- FO4VZr [C2/m]: r2SCAN specific heat at constant volume at 298 K 0.579 J/(g K)
- Ba2S2Se2Si [P21/m]: r2SCAN+rVV10 specific heat at constant volume at 298 K 0.305 J/(g K)
- In2MnO6Ti [R3]: r2SCAN+U specific heat at constant volume at 298 K 0.458 J/(g K)
- As2CdK4 [R-3m]: r2SCAN+rVV10 specific heat at constant volume at 298 K 0.407 J/(g K)
- Ba2AuSb [Fm-3m]: r2SCAN+rVV10 specific heat at constant volume at 298 K 0.166 J/(g K)
- Ca5Ga6O14 [Cmc21]: r2SCAN specific heat at constant volume at 298 K 0.571 J/(g K)
- PRhS4 [P-1]: r2SCAN+rVV10 specific heat at constant volume at 298 K 0.482 J/(g K)
- Ca5O6Sr [C2/m]: r2SCAN specific heat at constant volume at 298 K 0.663 J/(g K)
- AgF6Zn [R-3]: r2SCAN specific heat at constant volume at 298 K 0.597 J/(g K)
- B2Mg3MnO8 [C2/m]: r2SCAN+U specific heat at constant volume at 298 K 0.803 J/(g K)
- O4PtTi [I41md]: r2SCAN specific heat at constant volume at 298 K 0.353 J/(g K)
- Al2BiP [I-42d]: r2SCAN+rVV10 specific heat at constant volume at 298 K 0.298 J/(g K)
- NbCoGe [F-43m]: r2SCAN specific heat at constant volume at 298 K 0.302 J/(g K)
- BaFMnP [P4/nmm]: r2SCAN specific heat at constant volume at 298 K 0.381 J/(g K)
- Y(SeO3)F [P21/m]: r2SCAN specific heat at constant volume at 298 K 0.502 J/(g K)
- calcium difluoride (CaF2) [P42/mnm]: r2SCAN specific heat at constant volume at 298 K 0.839 J/(g K)
- FeO5Sr2Y [Cmc21]: r2SCAN+U specific heat at constant volume at 298 K 0.466 J/(g K)
- Al4As4SeZn [R3m]: r2SCAN specific heat at constant volume at 298 K 0.403 J/(g K)
- rock-salt potassium hydride: r2SCAN specific heat at constant volume at 298 K 0.931 J/(g K)
- AuBaLaSe3 [Cmcm]: r2SCAN+rVV10 specific heat at constant volume at 298 K 0.205 J/(g K)
- AlMnNd3S7 [P63]: r2SCAN specific heat at constant volume at 298 K 0.368 J/(g K)
- BaTb2NiO5 [Immm]: r2SCAN+U specific heat at constant volume at 298 K 0.317 J/(g K)
- O9SrV4 [P4/n]: r2SCAN+U specific heat at constant volume at 298 K 0.586 J/(g K)
- oldhamite (calcium sulphide): r2SCAN specific heat at constant volume at 298 K 0.636 J/(g K)